First-principles data

Calculations on a three-coordinate Ge site (all three neighbors Si) close to the interface in SiO2-covered unstrained Si0.75Ge0.25(001) (at a depth of 0.6 Å in the Si0.75Ge0.25 from interface 2) with TASK (remark: one site in one model; the same calculation in HSE06 failed its lab check on Si and SiC) yield a (0/-1) charge transition level above the VBM of Si0.75Ge0.25 of 0.53 eV.
Calculations on N on Si's site near the interface of pseudomorphic Si0.75Ge0.25 on Si(001) (3.7 Å from interface 1 on the Si side) with r2SCAN meta-GGA (remark: one site in one model; one charge is only metastable; the same calculation in HSE06 missed its lab check) yield a (+1/0) charge transition level above the VBM of Si0.75Ge0.25 of -0.10 eV.